DFT results

At the ωB97M-V/SMD//B3LYP-D4 with no outer waters level, the aqueous conversion of [RuF4(OH)2]²⁻ (octahedral, triplet) to [RuF4(OH)2]²⁻ (octahedral, singlet) (remark: not checked against measurements) shows a Gibbs energy change under standard-state conditions at 25 °C of 69.1 kJ/mol.